Computed values

- CaFeAuSi<sub>2</sub> [I-4m2]: r²SCAN (remark: not the ground state) DOS near E<sub>F</sub> (about ±0.2 eV) 0.578 states/eV per atom, near-E<sub>F</sub> spin polarization -41.12 %, largest on-site spin moment 2.594 Bohr magnetons